Computed values

crystal, case, functional, remark, d_min(Ta–Ta) across the vacancy [Å]
an N vacancy in a stack of monoclinic HfO2(001) between TaN(001) electrodes, "4.2 Å inside the electrode from interface 1, at a site bonded to 6 Ta, 7.5×10¹³ per cm²", r²SCAN, one site in one model, 2.84